| Formula | Symmetry | Case | Theory | Result |
|---|---|---|---|---|
| Mg1 O6 Zn5 | P31m, trigonal | (0001) biaxial strain, ε∥ = -2.25%, ε⊥ = 0 | GGA-PBE | harmonic average of the effective mass of holes over crystal directions 0.619 m₀; strain energy per atom 12.41 meV per atom; mean in-plane stress σ∥ (positive = tensile) -7.168 GPa |
| ZrNbN2 | I41/amd | - | rSCAN | total density of states (TDOS) at EF 0.414 states/eV per atom |